First-principles data

r2SCAN gives the ScAgAl3 (010) surface (Cmmm) an E_vac − EF of 4.19 eV.
r2SCAN predicts that Y2Zn16Al (R3m) has a shear modulus μ of 67 GPa and an E-modulus of 162 GPa.
r2SCAN+rVV10 gives EuZnIn12Se7S7 (P1) a heat of formation of -0.67 eV atom⁻¹.
r2SCAN predicts that Fe5ZnB2 (I4/mcm) has a largest atom-resolved magnetic moment of 2.49 Bohr magnetons, a Js of 1.68 T, an absolute DOS spin polarization at EF of 6 % and an energy of the lowest non-ferromagnetic order relative to the ferromagnetic state of 107 meV per magnetic atom.
PET-OMat, by classical dynamics at 300 K gives HoRh2P2 (I4/mmm) (temperature: 1600) a linear thermal expansion coefficient at 300 K from molecular dynamics with a universal interatomic potential of 14.6 ppm/K.
r2SCAN+rVV10 gives the SnTe (111) surface (P213) a specific surface energy of 0.40 J/m².
r2SCANh gives CuGa15As15At (Cm) an energy relative to competing phases of 60 meV atom⁻¹.
r2SCAN+rVV10 predicts that Nd5B4C4S5 (Cmce) has a bulk modulus K of 118 GPa.
HSE06 predicts that Sr2CrWO8 (I-4) has a calculated minimum direct band gap of 4.20 eV.
r2SCAN+rVV10 gives InOF (P21/c) a heat of formation of -2.24 eV atom⁻¹.
HSE06 gives LaAsO3 (P21/m) a calculated energy gap of 3.97 eV.
r2SCAN predicts that ThCu2Ge2 (I4/mmm) has a volumetric mass density of 9.55 g cm⁻³, an energy relative to competing phases of -48 meV atom⁻¹, an E_coh of 4.81 eV atom⁻¹ and a DOS at EF of 0.31 per eV per atom.
r2SCAN+rVV10 gives Ba2Sn2Bi (Cmmm) a bulk modulus K of 35 GPa.
r2SCAN gives Ir2Be2Zn (P4/mbm) a shear modulus μ of 83 GPa and an E-modulus of 222 GPa.
the study of a defect (r2SCAN, against HSE06's band edges) gives Na on Ca's site in SrCa2CdO4 (I4/mmm) a defect formation energy at mid-gap under the most favorable growth conditions of -0.70 eV.
r2SCAN predicts that YBi3O6 (R-3) has a bulk modulus K of 54 GPa.
r2SCAN+rVV10 gives CaSc3Mg2 (P-6m2) a largest atom-resolved magnetic moment of 0.40 Bohr magnetons, a Js of 0.00 T, an absolute DOS spin polarization at EF of 0.00 % and an energy of the lowest non-ferromagnetic order relative to the ferromagnetic state of -18.8 meV per magnetic atom.
HSEsol predicts that MgCdTe2 (I-42d) has a volume per atom of 33.6 Å³/atom.
r2SCAN predicts that CaSc4Al6O16 (C2/m) has a volumetric mass density of 3.39 g cm⁻³, an energy relative to competing phases of 41 meV atom⁻¹ and an E_coh of 6.63 eV atom⁻¹.
a fit to the RPA's screening (on r2SCAN's bands) predicts that RbSr2NCl2 (P-3m1) has a range-separation parameter of 1.26 Å⁻¹.
r2SCAN gives the BaCaAgIO6 (011) surface (Pc) (remark: may be polar) a specific surface energy of 0.70 J/m².
r2SCAN+rVV10 gives the (100) surface of MgAl4As4Te (Cmc21) a specific surface energy of 0.42 J/m².
r2SCAN gives NbCF (P4/mmm) a bulk modulus K of 213 GPa.
HSE06 gives HfTaC2 (R-3m) a heat of formation of -0.92 eV atom⁻¹.